Calculated properties

We ran rev-vdW-DF2 on a sheet of vulcanite CuTe (Pmmn) (1 layer) and found that its energy of cleavage is 0.4 J/m².

When an atomically thin sheet of alpha-vanadia (Pmmn, No. 59) (2 layers) is calculated with PET-OMat-S+D3(BJ) (machine-learned potential), the energy of cleavage is 0.4 J/m².

We ran PBE+D3(BJ) on an atomically thin sheet of HfSn<sub>3</sub>Se<sub>8</sub> (P-3m1, No. 164) (3 layers) and found that its energy of cleavage is 0.4 J/m².

We ran PBE+D3(BJ) on an atomically thin sheet of TiSnSe<sub>4</sub> (P2/m, No. 10) (2 layers) and found that its energy of cleavage is 0.4 J/m².

We ran PET-OMAD-S+D3(BJ) (machine-learned potential) on an atomically thin sheet of ScBiSb<sub>2</sub>Te<sub>6</sub> (Pm, No. 6) (2 layers) and found that its energy of cleavage is 0.7 J/m².

We ran DFT-LDA on an atomically thin sheet of germanane (germanium monohydride) (P-3m1, No. 164) (2 layers) and found that its energy of cleavage is 0.2 J/m².

We ran DFT-LDA on a sheet of InGaSe2 (P3m1) (1 layer) and found that its energy of cleavage is 0.2 J/m².

We ran PBE+D3(BJ) on an atomically thin sheet of MoSeTe (P-3m1, No. 164) (2 layers) and found that its energy of cleavage is 0.6 J/m².

When an atomically thin sheet of ZrSSe (P3m1, No. 156) (1 layer) is calculated with DFT-LDA, the energy of cleavage is 0.3 J/m².

When a sheet of TiSSe (P3m1) (4 layers) is calculated with PBE+D3(BJ), the energy of cleavage is 0.6 J/m².

We ran PBE+D3(BJ) on an atomically thin sheet of alpha-tin(II) oxide (2 layers) and found that its energy of cleavage is 0.6 J/m².

We ran PBE+D3(BJ) on an atomically thin sheet of SbNbTe<sub>4</sub> (Pmn2<sub>1</sub>, No. 31) (1 layer) and found that its energy of cleavage is 0.5 J/m².

When an atomically thin sheet of lead dibromide (PbBr<sub>2</sub>) (P6<sub>3</sub>mc, No. 186) (3 layers) is calculated with DFT-LDA, the energy of cleavage is 0.1 J/m².

When an atomically thin sheet of WMoTe<sub>4</sub> (Pmn2<sub>1</sub>, No. 31) (4 layers) is calculated with PBE+D3(BJ), the energy of cleavage is 0.6 J/m².

When a sheet of WMoS2Te2 (Cm) (2 layers) is calculated with PBE+D3(BJ), the energy of cleavage is 0.8 J/m².

We ran rVV10 on an atomically thin sheet of AlIn<sub>3</sub>Se<sub>4</sub> (P1, No. 1) (4 layers) and found that its energy of cleavage is 0.5 J/m².

We ran rev-vdW-DF2 on a sheet of AlBCO (P3m1) (2 layers) and found that its energy of cleavage is 0.4 J/m².

We ran PBE+D3(BJ) on an atomically thin sheet of rhombohedral tungsten(IV) sulfide (3 layers) and found that its energy of cleavage is 0.6 J/m².

We ran rev-vdW-DF2 on an atomically thin sheet of Ge<sub>2</sub>PBr (Pmn2<sub>1</sub>, No. 31) (1 layer) and found that its energy of cleavage is 0.3 J/m².

We ran PET-OMAD-S+D3(BJ) (machine-learned potential) on an atomically thin sheet of ZrTiN<sub>2</sub>Cl<sub>2</sub> (P2/m, No. 10) (1 layer) and found that its energy of cleavage is 0.5 J/m².

We ran r²SCAN+D3(BJ) on an atomically thin sheet of TiSTe (P3m1, No. 156) (3 layers) and found that its energy of cleavage is 0.4 J/m².

When an atomically thin sheet of ScHO<sub>2</sub> (Cmc2<sub>1</sub>, No. 36) (1 layer) is calculated with rev-vdW-DF2, the energy of cleavage is 0.8 J/m².

When an atomically thin sheet of BiSbTe<sub>3</sub> (Cm, No. 8) (2 layers) is calculated with SevenNet-0+D3(BJ) (machine-learned potential), the energy of cleavage is 0.4 J/m².

When a sheet of SnP2S6 (R3) (2 layers) is calculated with PET-OMat-S+D3(BJ) (machine-learned potential), the energy of cleavage is 0.3 J/m².

We ran PBE+D3(BJ) on a sheet of HfSSe (P3m1) (3 layers) and found that its energy of cleavage is 0.4 J/m².

We ran PBE+D3(BJ) on a sheet of TiSn2S6 (C2/m) (2 layers) and found that its energy of cleavage is 0.4 J/m².

When an atomically thin sheet of SrBiS<sub>2</sub>F (P4/nmm, No. 129) (1 layer) is calculated with rev-vdW-DF2, the energy of cleavage is 0.6 J/m².

When an atomically thin sheet of AlScO<sub>3</sub> (P3m1, No. 156) (3 layers) is calculated with PBE+D3(BJ), the energy of cleavage is 1.7 J/m².

When an atomically thin sheet of InGaSSe (R3m, No. 160) (3 layers) is calculated with DFT-LDA, the energy of cleavage is 0.1 J/m².

When an atomically thin sheet of In<sub>2</sub>TeSe (R3m, No. 160) (2 layers) is calculated with rev-vdW-DF2, the energy of cleavage is 0.3 J/m².

When an atomically thin sheet of Ge<sub>2</sub>SSe (Pmc2<sub>1</sub>, No. 26) (1 layer) is calculated with rVV10, the energy of cleavage is 0.5 J/m².

We ran DFT-LDA on an atomically thin sheet of nickel monoselenide (NiSe) (P4/nmm, No. 129) (1 layer) (remark: doubtful) and found that its energy of cleavage is 0.7 J/m².